First-principles data

AgCuMn2P2 (Pmm2) was studied in LDA, where its net moment equals 0.00 μB/atom.

Within GGA-PBEsol, SrCaMn2Bi4 (P4mm) (-1.2% uniaxial strain along [100]) (remark: not the ground state) is found to have a volume of 27.2 Å³/atom.

SiPb (Pm-3m) was studied in PW91, where its volume equals 24.1 Å³/atom.

ZnCdSe2 (P3m1) (+2.4% biaxial strain in the (0001) plane) was studied in MACE-MPA-0 (machine-learned potential), where its volume equals 27.7 Å³/atom.

Zn4SiGe3N8 (P1) (+2.4% uniaxial strain along [010]) was studied in r2SCAN+D3(BJ), where its volume equals 11.7 Å³/atom.

cubic perovskite SrVO3 (no spin) was studied in GGA-PBEsol (remark: doubtful: it includes the strain energy of another functional's geometry), where its energy relative to the ferromagnetic start equals 0.76 meV per V atom.

In3GaAl2Sb6 (P3m1) (-1.5% biaxial strain in the (11-20) plane) was studied in GGA-PBEsol, where its volume equals 31.0 Å³/atom.

YGa4N5 (R-3m) was studied in GGA-PBE (remark: doubtful: it includes the strain energy of another functional's geometry), where its energy of formation equals -0.24 eV/atom.

Na3LiZn2S4 (Imm2) (+1.6% uniaxial strain along [100]) was studied in r²SCAN, where its longest distance from Li to its first shell of neighbours equals 2.348 Å.

Within LDA, CsAu (cesium auride) (Pm-3m) (remark: without LO-TO splitting) is found to have a top optical phonon of 68 cm-1.

Within GGA-PBEsol, ScNb3 (P2/m) is found to have a volume of 18.3 Å³/atom.

Within PET-OMat-S (machine-learned potential), In2GaAl3N6 (Cm) is found to have an elastic Debye temperature of 591.9 K.

Within GGA-PBEsol, MgZnGeO4 (Imma) (+2% uniaxial strain along [100]) is found to have a longest distance from O to its first shell of neighbours of 2.138 Å and a mean transverse strain of -0.560 %.

Within revPBE, NaCrTe2 (R-3m) (remark: doubtful: it includes the strain energy of another functional's geometry) is found to have an energy of formation of -0.53 eV/atom.

Within LDA, Fe3Co2Ni (P4/mmm) (+3% uniaxial strain along [001]) is found to have a volume of 10.6 Å³/atom.

MgNi2P (Pnma) (+1% uniaxial strain along [001], other dimensions held) was studied in r²SCAN, where its density of states within about 0.4 eV of the Fermi level equals 0.364 states/eV per atom.

Cu2CdSnO4 (P312) (+3% biaxial strain in the (10-10) plane, other dimensions held) was studied in GGA-PBEsol, where its mean distance to the nearest neighbour equals 1.948 Å, its shortest distance from O to its first shell of neighbours equals 1.823 Å and its longest distance from O to its first shell of neighbours equals 1.903 Å.

Ni6AuCu2Sn3 (P-3m1) (+2% biaxial strain in the (0001) plane) was studied in MACE-MPA-0 (machine-learned potential), where its energy relative to the unstrained cell equals 9.199 meV/atom and its mean in-plane stress, positive in tension equals 5.176 GPa.

Within WC, Ba3Al2Si2 (Immm) is found to have a density of states within about 0.2 eV of the Fermi level of 0.500 states/eV per atom.

Within GGA-PBE, a sheet of InGaS2 (-1% biaxial strain in its plane) is found to have a mean distance to the nearest neighbour of 2.453 Å, a height between the outermost atoms of 4.984 Å, a shortest distance from S to its first shell of neighbours of 2.401 Å and a longest distance from S to its first shell of neighbours of 2.505 Å.

Zn2SeTe (P3m1) (-0.75% biaxial strain in the (11-20) plane) was studied in Stillinger-Weber (force field), where its lowest optical phonon at the zone centre (negative if imaginary) equals 75.94 cm⁻¹.

Within LDA, MoCu (P-6m2) (on the lattice of MoIr) is found to have a mean distance to the nearest neighbour of 2.719 Å and a mean distance from the Cu site to its 12 nearest neighbours of 2.732 Å.

Within GGA-PBE, ScN (scandium nitride) (P-6m2) is found to have an energy relative to the rocksalt structure of 517.4 meV/atom.

NbAs (niobium arsenide) (I4_1md) was studied in GGA-PBE, where its lowest optical phonon at the zone centre (negative if imaginary) equals 144.6 cm⁻¹.

Ga2BP3 (Imm2) (-3% biaxial strain in the (001) plane) was studied in GGA-PBEsol, where its lowest optical phonon at the zone centre (negative if imaginary) equals 95.41 cm⁻¹.

Within GW (G0W0@PBEsol), Al2SeS (Pmn2_1) is found to have a computed smallest direct gap of 2.741 eV.

CrWN2 (Cm) was studied in GGA-PBEsol, where its density of states within about 0.2 eV of the Fermi level equals 0.555 states/eV per atom and its mean Fermi velocity equals 3.765 10⁵ m/s.

Ta2Mo2SeTe7 (Pm) (+0.75% biaxial strain in the (001) plane) was studied in r2SCAN+rVV10, where its longest distance from Te to its first shell of neighbours equals 2.888 Å and its strain normal to the (001) plane equals -0.979 %.

BaPbSn2O6 (P4/nbm) was studied in SevenNet-0 (machine-learned potential), where its volume equals 14.4 Å³/atom.

Within GGA-PBE, MgLaLuO4 (I4mm) is found to have a volume of 12.9 Å³/atom.

Ca2ZnO2Cl2 (I4/mmm) (at 10 GPa) was studied in GGA-PBEsol, where its change in volume equals -10.08 %.

ZrW2MoN4 (P3m1) (+2% uniaxial strain along [11-20]) was studied in r²SCAN, where its volume equals 10.7 Å³/atom.